Computed values

r²SCAN predicts that O vacancy with added N near the amorphous HfO2/amorphous In3GaZn2O8 interface (0.0 angstroms inside the HfO2 (amorphous) from interface 2) (remark: one site in one model; includes a wider rearrangement of the stack; the same calculation in HSE06 missed its lab check) has a thermodynamic charge-state transition energy (+2/-1) measured from the valence band top of amorphous In3GaZn2O8 of 1.11 eV.